Simulation summary

r²SCAN predicts that Ruddlesden–Popper Cs₃Cd₂Cl₇ has a formation energy per atom of -1.89 eV atom⁻¹.

r²SCAN gives FrScO2 [I-42d] a formation energy per atom of -2.88 eV atom⁻¹.

r²SCAN predicts that Ti4RhIn [P4/mmm] has a formation energy per atom of -0.43 eV atom⁻¹.

WC predicts that HfZr₃C₄ [Pm-3m] (remark: doubtful: it includes the strain energy of another functional's geometry) has a formation energy per atom of -1.02 eV atom⁻¹.

WC gives LiScNiPb [F-43m] a formation energy per atom of -0.42 eV atom⁻¹.

SevenNet-l3i5 (machine-learned potential) predicts that Ba₂Cd₃Ag [R-3m] has a formation energy per atom of -0.25 eV atom⁻¹.

r²SCAN predicts that LiCuHfBr₆ [R3] has a formation energy per atom of -1.47 eV atom⁻¹.

PBEsol gives ScInC [R-3m] a formation energy per atom of 0.10 eV atom⁻¹.

LDA gives CsLiZnSe₂ [I-4m2] a formation energy per atom of -1.18 eV atom⁻¹.

HSE06 gives Hf₃ZrRh₂ [P4/mmm] a formation energy per atom of -0.68 eV atom⁻¹.

HSE06 gives YCo₂NiB [P4/mmm] (remark: doubtful: a missing or small moment may come from starting with too little spin, or none) a formation energy per atom of -0.16 eV atom⁻¹.

optPBE-vdW gives BaCuPF [P4/nmm] a formation energy per atom of -1.89 eV atom⁻¹.

r²SCAN gives Ba₂IrAuN [P4/mmm] a formation energy per atom of -0.77 eV atom⁻¹.

OFR2 gives RuRh2Pt [I4/mmm] (remark: doubtful: it includes the strain energy of another functional's geometry) a formation energy per atom of -0.01 eV atom⁻¹.

SCAN predicts that Sr₂ZnAgP₂ [P-6m2] (remark: doubtful: it includes the strain energy of another functional's geometry) has a formation energy per atom of -0.78 eV atom⁻¹.

r²SCAN gives Ir₄Sn₇Pb [P-43m] a formation energy per atom of -0.24 eV atom⁻¹.

r²SCAN gives ScIn₂AlO₆ [C2/m] a formation energy per atom of -2.60 eV atom⁻¹.

SevenNet-0 (machine-learned potential) gives Ca₂MgAsSb [Cmc2₁] a formation energy per atom of -0.99 eV atom⁻¹.

OFR2 predicts that BaAgSn [P-6m2] has a formation energy per atom of -0.52 eV atom⁻¹.

PBEsol gives ScCuNiSn [F-43m] a formation energy per atom of -0.50 eV atom⁻¹.

optB86b-vdW gives PtTiCu2 [Cmmm] (remark: doubtful: it includes the strain energy of another functional's geometry) a formation energy per atom of -0.21 eV atom⁻¹.

r²SCAN+D3(BJ)-ATM gives β-Y₂Si₂O₇ a formation energy per atom of -3.54 eV atom⁻¹.

r²SCAN gives AgAuZnGeSe4 [I-4] a formation energy per atom of -0.32 eV atom⁻¹.

SOGGA gives hexagonal ZnTe [P6₃mc] a formation energy per atom of -0.35 eV atom⁻¹. Experiment gives ZnTe (cubic, F-43m) a formation enthalpy of -120 kJ/mol.

RPA@r²SCAN gives YPt₂Ge₂ [I4/mmm] a formation energy per atom of -0.82 eV atom⁻¹.

optB88-vdW gives Rb₂H₂SSe [Pm] a formation energy per atom of -0.94 eV atom⁻¹.

BEEF-vdW predicts that LaScPd2 [P4/mmm] has a formation energy per atom of -0.79 eV atom⁻¹.

r²SCAN gives BaSr₂CaPd [P4/mmm] a formation energy per atom of -0.28 eV atom⁻¹.

PBEsol predicts that Ca₂Zn₃S₄Se [I-4m2] has a formation energy per atom of -1.16 eV atom⁻¹.

HSE06 predicts that BaAu₄ZnIn [I-4m2] has a formation energy per atom of -0.43 eV atom⁻¹.

AM05 predicts that MnNi₅P [P4/mmm] (remark: doubtful: it includes the strain energy of another functional's geometry) has a formation energy per atom of -0.32 eV atom⁻¹.

r²SCAN+SOC gives PbZn₃S₂Te₂ [R3m] (remark: doubtful: it includes the strain energy of another functional's geometry) a formation energy per atom of -0.57 eV atom⁻¹.